r2SCAN+rVV10 predicts that SnGeO3 (space group P2_1/c) has a formation energy from the elements of -1.62 eV/atom. MACE-MPA-0 (machine-learned potential) gives ZnMg3O4 (space group Cm) a formation energy from the elements of -2.47 eV/atom. HSE gives Co4Fe4Si3Ge (space group Pm) a formation energy from the elements of -0.22 eV/atom. r²SCAN predicts that BiCaO2I (space group I4mm) has a formation energy from the elements of -2.03 eV/atom. GGA-PBEsol gives Mo2Ni (space group I4/mcm) a formation energy from the elements of 0.06 eV/atom. GGA-PBEsol gives Ti5Co4Al (space group P4/mmm) a formation energy from the elements of -0.39 eV/atom. GGA-PBEsol gives LiNa3C2O6 (space group P-6m2) a formation energy from the elements of -1.74 eV/atom. rVV10 gives Bi2S2Se (space group R-3m) a formation energy from the elements of -0.43 eV/atom. LDA predicts that MgCaP2Te3Se3 (space group P1) (remark: doubtful: it includes the strain energy of another functional's geometry) has a formation energy from the elements of -0.55 eV/atom. vdW-DF3-opt1 gives AgSbS3 (space group C2/m) (remark: doubtful: it includes the strain energy of another functional's geometry) a formation energy from the elements of -0.20 eV/atom. HSE predicts that Ni4Zr3Si2 (space group P-62m) (remark: doubtful: it includes the strain energy of another functional's geometry) has a formation energy from the elements of -0.69 eV/atom. r2SCAN+SOC gives Ga2Pt2Rh (space group P-3m1) a formation energy from the elements of -0.57 eV/atom.